Calculations on an isolated neutral K–As atom pair (lowest electronic state obtained, classical binary collision, repulsive part of the potential only, energy in the centre-of-mass frame) with scalar-relativistic PBE0 (remark: not checked against measurements) yield a cross section for momentum transfer at an energy of 100 eV of 3.90 Å², a cross section for momentum transfer at an energy of 300 eV of 2.28 Å², a cross section for momentum transfer at an energy of 1000 eV of 1.11 Å² and a cross section for momentum transfer at an energy of 3000 eV of 0.543 Å². Calculations on an isolated neutral As–Cs atom pair (lowest electronic state obtained, classical binary collision, repulsive part of the potential only, energy in the centre-of-mass frame) with scalar-relativistic MP2 (remark: not checked against measurements) yield a cross section for momentum transfer at an energy of 100 eV of 5.26 Å² and a cross section for momentum transfer at an energy of 300 eV of 3.22 Å². With scalar-relativistic MP2, we obtain for an isolated neutral Li–Ag atom pair (lowest electronic state obtained, classical binary collision, repulsive part of the potential only, energy in the centre-of-mass frame) (remark: not checked against measurements) a cross section for momentum transfer at an energy of 100 eV of 2.02 Å², a cross section for momentum transfer at an energy of 300 eV of 1.05 Å², a cross section for momentum transfer at an energy of 1000 eV of 0.455 Å² and a cross section for momentum transfer at an energy of 3000 eV of 0.182 Å². Calculations on an isolated neutral V–Au atom pair (lowest electronic state obtained, classical binary collision, repulsive part of the potential only, energy in the centre-of-mass frame) with scalar-relativistic MP2 (remark: not checked against measurements; less sure, as one determinant describes the pair poorly) yield a cross section for momentum transfer at an energy of 100 eV of 4.27 Å², a cross section for momentum transfer at an energy of 300 eV of 2.76 Å², a cross section for momentum transfer at an energy of 1000 eV of 1.57 Å² and a cross section for momentum transfer at an energy of 3000 eV of 0.856 Å². With scalar-relativistic r2SCAN, we obtain for an isolated neutral Ca–Sb atom pair (lowest electronic state obtained, classical binary collision, repulsive part of the potential only, energy in the centre-of-mass frame) (remark: not checked against measurements) a cross section for momentum transfer at an energy of 100 eV of 4.81 Å², a cross section for momentum transfer at an energy of 300 eV of 2.84 Å², a cross section for momentum transfer at an energy of 1000 eV of 1.44 Å² and a cross section for momentum transfer at an energy of 3000 eV of 0.715 Å². Calculations on an isolated neutral K–Cd atom pair (lowest electronic state obtained, classical binary collision, repulsive part of the potential only, energy in the centre-of-mass frame) with scalar-relativistic MP2 (remark: not checked against measurements) yield a cross section for momentum transfer at an energy of 100 eV of 4.33 Å², a cross section for momentum transfer at an energy of 300 eV of 2.56 Å², a cross section for momentum transfer at an energy of 1000 eV of 1.37 Å² and a cross section for momentum transfer at an energy of 3000 eV of 0.676 Å². With scalar-relativistic PBE0, we obtain for an isolated pair of neutral Si and Rh atoms (lowest electronic state found, classical scattering by the repulsive part of the potential, by centre-of-mass energy) (remark: not checked against measurements) a cross section for momentum transfer at an energy of 100 eV of 3.57 Å², a cross section for momentum transfer at an energy of 300 eV of 2.24 Å², a cross section for momentum transfer at an energy of 1000 eV of 1.13 Å² and a cross section for momentum transfer at an energy of 3000 eV of 0.545 Å². With scalar-relativistic MP2, we obtain for an isolated pair of neutral Ca and Au atoms (lowest electronic state found, classical scattering by the repulsive part of the potential, by centre-of-mass energy) (remark: not checked against measurements) a cross section for momentum transfer at an energy of 100 eV of 4.42 Å². With scalar-relativistic MP2, we obtain for an isolated neutral N–K atom pair (lowest electronic state obtained, classical binary collision, repulsive part of the potential only, energy in the centre-of-mass frame) (remark: not checked against measurements) a cross section for momentum transfer at an energy of 100 eV of 2.03 Å², a cross section for momentum transfer at an energy of 300 eV of 1.18 Å², a cross section for momentum transfer at an energy of 1000 eV of 0.499 Å² and a cross section for momentum transfer at an energy of 3000 eV of 0.196 Å². Calculations on an isolated neutral O–Ge atom pair (lowest electronic state obtained, classical binary collision, repulsive part of the potential only, energy in the centre-of-mass frame) with scalar-relativistic Hartree-Fock (remark: not checked against measurements) yield a cross section for momentum transfer at an energy of 100 eV of 2.46 Å², a cross section for momentum transfer at an energy of 300 eV of 1.41 Å², a cross section for momentum transfer at an energy of 1000 eV of 0.659 Å² and a cross section for momentum transfer at an energy of 3000 eV of 0.296 Å². With scalar-relativistic PBE0, we obtain for an isolated neutral Ne–Br atom pair (lowest electronic state obtained, classical binary collision, repulsive part of the potential only, energy in the centre-of-mass frame) (remark: not checked against measurements) a cross section for momentum transfer at an energy of 100 eV of 2.85 Å², a cross section for momentum transfer at an energy of 300 eV of 1.70 Å², a cross section for momentum transfer at an energy of 1000 eV of 0.828 Å² and a cross section for momentum transfer at an energy of 3000 eV of 0.373 Å². Calculations on an isolated neutral Ni–La atom pair (lowest electronic state obtained, classical binary collision, repulsive part of the potential only, energy in the centre-of-mass frame) with scalar-relativistic r2SCAN (remark: not checked against measurements) yield a cross section for momentum transfer at an energy of 100 eV of 4.04 Å², a cross section for momentum transfer at an energy of 300 eV of 2.68 Å², a cross section for momentum transfer at an energy of 1000 eV of 1.55 Å² and a cross section for momentum transfer at an energy of 3000 eV of 0.830 Å². With scalar-relativistic Hartree-Fock, we obtain for an isolated neutral In–Tl atom pair (lowest electronic state obtained, classical binary collision, repulsive part of the potential only, energy in the centre-of-mass frame) (remark: not checked against measurements) a cross section for momentum transfer at an energy of 100 eV of 5.93 Å², a cross section for momentum transfer at an energy of 300 eV of 3.92 Å², a cross section for momentum transfer at an energy of 1000 eV of 2.24 Å² and a cross section for momentum transfer at an energy of 3000 eV of 1.26 Å². Calculations on an isolated neutral N–Cl atom pair (lowest electronic state obtained, classical binary collision, repulsive part of the potential only, energy in the centre-of-mass frame) with scalar-relativistic MP2 (remark: not checked against measurements) yield a cross section for momentum transfer at an energy of 100 eV of 2.01 Å², a cross section for momentum transfer at an energy of 300 eV of 1.14 Å², a cross section for momentum transfer at an energy of 1000 eV of 0.464 Å² and a cross section for momentum transfer at an energy of 3000 eV of 0.182 Å². With scalar-relativistic r2SCAN, we obtain for an isolated neutral Ca–Co atom pair (lowest electronic state obtained, classical binary collision, repulsive part of the potential only, energy in the centre-of-mass frame) (remark: not checked against measurements) a cross section for momentum transfer at an energy of 100 eV of 2.92 Å², a cross section for momentum transfer at an energy of 300 eV of 1.80 Å², a cross section for momentum transfer at an energy of 1000 eV of 0.986 Å² and a cross section for momentum transfer at an energy of 3000 eV of 0.483 Å². With scalar-relativistic LDA, we obtain for an isolated pair of neutral Ba and Pb atoms (lowest electronic state found, classical scattering by the repulsive part of the potential, by centre-of-mass energy) (remark: not checked against measurements) a cross section for momentum transfer at an energy of 100 eV of 6.43 Å², a cross section for momentum transfer at an energy of 300 eV of 4.10 Å², a cross section for momentum transfer at an energy of 1000 eV of 2.37 Å² and a cross section for momentum transfer at an energy of 3000 eV of 1.32 Å². With scalar-relativistic r2SCAN, we obtain for an isolated pair of neutral Cd and La atoms (lowest electronic state found, classical scattering by the repulsive part of the potential, by centre-of-mass energy) (remark: not checked against measurements) a cross section for momentum transfer at an energy of 100 eV of 5.59 Å², a cross section for momentum transfer at an energy of 300 eV of 3.57 Å², a cross section for momentum transfer at an energy of 1000 eV of 2.06 Å² and a cross section for momentum transfer at an energy of 3000 eV of 1.11 Å². With scalar-relativistic LDA, we obtain for an isolated neutral Ar–La atom pair (lowest electronic state obtained, classical binary collision, repulsive part of the potential only, energy in the centre-of-mass frame) (remark: not checked against measurements) a cross section for momentum transfer at an energy of 100 eV of 4.84 Å², a cross section for momentum transfer at an energy of 300 eV of 2.86 Å², a cross section for momentum transfer at an energy of 1000 eV of 1.42 Å² and a cross section for momentum transfer at an energy of 3000 eV of 0.699 Å². With scalar-relativistic PBE0, we obtain for an isolated neutral Ca–Te atom pair (lowest electronic state obtained, classical binary collision, repulsive part of the potential only, energy in the centre-of-mass frame) (remark: not checked against measurements) a cross section for momentum transfer at an energy of 100 eV of 4.94 Å², a cross section for momentum transfer at an energy of 300 eV of 2.91 Å², a cross section for momentum transfer at an energy of 1000 eV of 1.45 Å² and a cross section for momentum transfer at an energy of 3000 eV of 0.722 Å². Calculations on an isolated pair of neutral Si and Kr atoms (lowest electronic state found, classical scattering by the repulsive part of the potential, by centre-of-mass energy) with scalar-relativistic LDA (remark: not checked against measurements) yield a cross section for momentum transfer at an energy of 100 eV of 3.85 Å², a cross section for momentum transfer at an energy of 300 eV of 2.14 Å², a cross section for momentum transfer at an energy of 1000 eV of 1.03 Å² and a cross section for momentum transfer at an energy of 3000 eV of 0.478 Å². Calculations on an isolated neutral C–Tc atom pair (lowest electronic state obtained, classical binary collision, repulsive part of the potential only, energy in the centre-of-mass frame) with scalar-relativistic r2SCAN (remark: not checked against measurements) yield a cross section for momentum transfer at an energy of 100 eV of 2.35 Å², a cross section for momentum transfer at an energy of 300 eV of 1.43 Å², a cross section for momentum transfer at an energy of 1000 eV of 0.680 Å² and a cross section for momentum transfer at an energy of 3000 eV of 0.299 Å². With scalar-relativistic r2SCAN, we obtain for an isolated neutral F–Ba atom pair (lowest electronic state obtained, classical binary collision, repulsive part of the potential only, energy in the centre-of-mass frame) (remark: not checked against measurements) a cross section for momentum transfer at an energy of 100 eV of 3.21 Å², a cross section for momentum transfer at an energy of 300 eV of 2.02 Å², a cross section for momentum transfer at an energy of 1000 eV of 1.00 Å² and a cross section for momentum transfer at an energy of 3000 eV of 0.465 Å². Calculations on an isolated neutral Xe–Au atom pair (lowest electronic state obtained, classical binary collision, repulsive part of the potential only, energy in the centre-of-mass frame) with scalar-relativistic CCSD(T) (remark: not checked against measurements) yield a cross section for momentum transfer at an energy of 100 eV of 5.93 Å² and a cross section for momentum transfer at an energy of 300 eV of 3.94 Å². Calculations on an isolated neutral S–Tc atom pair (lowest electronic state obtained, classical binary collision, repulsive part of the potential only, energy in the centre-of-mass frame) with scalar-relativistic PBE0 (remark: not checked against measurements) yield a cross section for momentum transfer at an energy of 100 eV of 3.72 Å², a cross section for momentum transfer at an energy of 300 eV of 2.33 Å², a cross section for momentum transfer at an energy of 1000 eV of 1.19 Å² and a cross section for momentum transfer at an energy of 3000 eV of 0.574 Å². Calculations on an isolated neutral Ar–Br atom pair (lowest electronic state obtained, classical binary collision, repulsive part of the potential only, energy in the centre-of-mass frame) with scalar-relativistic PBE0 (remark: not checked against measurements) yield a cross section for momentum transfer at an energy of 100 eV of 4.08 Å², a cross section for momentum transfer at an energy of 300 eV of 2.39 Å², a cross section for momentum transfer at an energy of 1000 eV of 1.14 Å² and a cross section for momentum transfer at an energy of 3000 eV of 0.550 Å². With scalar-relativistic LDA, we obtain for an isolated neutral H–Lu atom pair (lowest electronic state obtained, classical binary collision, repulsive part of the potential only, energy in the centre-of-mass frame) (remark: not checked against measurements) a cross section for momentum transfer at an energy of 100 eV of 1.15 Å², a cross section for momentum transfer at an energy of 300 eV of 0.563 Å², a cross section for momentum transfer at an energy of 1000 eV of 0.220 Å² and a cross section for momentum transfer at an energy of 3000 eV of 0.0815 Å². With scalar-relativistic MP2, we obtain for an isolated neutral Al–Mo atom pair (lowest electronic state obtained, classical binary collision, repulsive part of the potential only, energy in the centre-of-mass frame) (remark: not checked against measurements; less sure, as one determinant describes the pair poorly) a cross section for momentum transfer at an energy of 300 eV of 2.19 Å², a cross section for momentum transfer at an energy of 1000 eV of 1.05 Å² and a cross section for momentum transfer at an energy of 3000 eV of 0.501 Å². With scalar-relativistic LDA, we obtain for an isolated neutral Cu–Zr atom pair (lowest electronic state obtained, classical binary collision, repulsive part of the potential only, energy in the centre-of-mass frame) (remark: not checked against measurements) a cross section for momentum transfer at an energy of 100 eV of 3.80 Å², a cross section for momentum transfer at an energy of 300 eV of 2.41 Å², a cross section for momentum transfer at an energy of 1000 eV of 1.37 Å² and a cross section for momentum transfer at an energy of 3000 eV of 0.732 Å². Calculations on an isolated neutral Kr–Ir atom pair (lowest electronic state obtained, classical binary collision, repulsive part of the potential only, energy in the centre-of-mass frame) with scalar-relativistic LDA (remark: not checked against measurements) yield a cross section for momentum transfer at an energy of 100 eV of 4.90 Å², a cross section for momentum transfer at an energy of 300 eV of 3.22 Å², a cross section for momentum transfer at an energy of 1000 eV of 1.85 Å² and a cross section for momentum transfer at an energy of 3000 eV of 1.02 Å². Calculations on an isolated neutral Na–Ba atom pair (lowest electronic state obtained, classical binary collision, repulsive part of the potential only, energy in the centre-of-mass frame) with scalar-relativistic PBE0 (remark: not checked against measurements) yield a cross section for momentum transfer at an energy of 100 eV of 3.98 Å², a cross section for momentum transfer at an energy of 300 eV of 2.25 Å², a cross section for momentum transfer at an energy of 1000 eV of 1.13 Å² and a cross section for momentum transfer at an energy of 3000 eV of 0.528 Å². With scalar-relativistic MP2, we obtain for an isolated neutral Al–Sb atom pair (lowest electronic state obtained, classical binary collision, repulsive part of the potential only, energy in the centre-of-mass frame) (remark: not checked against measurements; the basis may hold a barely bound electron too tightly) a cross section for momentum transfer at an energy of 3000 eV of 0.566 Å². Calculations on an isolated pair of neutral F and Hg atoms (lowest electronic state found, classical scattering by the repulsive part of the potential, by centre-of-mass energy) with scalar-relativistic CCSD(T) (remark: not checked against measurements) yield a cross section for momentum transfer at an energy of 100 eV of 3.38 Å², a cross section for momentum transfer at an energy of 300 eV of 2.06 Å², a cross section for momentum transfer at an energy of 1000 eV of 1.06 Å² and a cross section for momentum transfer at an energy of 3000 eV of 0.520 Å².